DFT results

ZrSe2 (zirconium diselenide) in P42/nmc, #137
functional: GW (G0W0 from PBE)
calculated Eg: 1.0 eV
measured: ZrSe2 (P-3m1): band gap 1.2 eV

rocksalt magnesium sulfide in Fm-3m, #225, ε_[001] = -1%, uniaxial
functional: DFT (LDA)
calculated Eg: 2.5 eV